First-principles data

[r2SCAN ΔSCF on r2SCAN+rVV10 geometries] bare (110)-oriented molybdenum surface, surface Mo atom (bonded to 10 Mo, and to N of the adsorbate; 0.2 Å above the adsorbate-free surface's top heavy atom; one of 2 alike) beside intact adsorbed Ti(NMe2)4, θ = 0.89 nm⁻² (remark: its lab check passed, but had no case like this): Mo 3d5/2 core-level binding energy (CLBE, Fermi-level reference, aligned to one measured peak) = 227.85 eV, XPS chemical shift of Mo 3d5/2 from the substrate component = -0.05 eV, Mo 3d5/2 XPS shift due to initial-state effects, measured from the substrate's own peak = 0.05 eV, ΔBE_final(Mo 3d5/2) vs. substrate peak = -0.10 eV